Simulation summary

tetragonal CoNi₂Cu (I4/mmm, No. 139) | SevenNet-l3i5 (machine-learned potential) (remark: without LO-TO splitting) | ω_max(Γ) 271 cm-1